Computed values

Within DFT-r2SCAN, a neutral Ga-on-Mg antisite (next to 3 Ga, 4 Mg and 4 Pt) in Mg4Pt2GaSi (space group P-6m2) (32-atom cell) is found to have a near-Fermi-level density of states (DOS, window half-width ≈ 0.4 eV) of 0.190 states/eV per atom.
Within MS-PBEl, KReF6 (space group R-3m) is found to have a near-Fermi-level density of states (DOS, window half-width ≈ 0.4 eV) of 0.477 states/eV per atom, a DOS spin polarization near EF of 100 % and a largest atomic spin magnetic moment of 1.662 μB.